Calculated properties

DFT-PBEsol predicts that FeRuSi [#62] has a theoretical density of 8.73 g/cc, an energy above the convex hull of competing phases of 71 meV/atom and a density of states at the Fermi energy of 0.73 per eV per atom.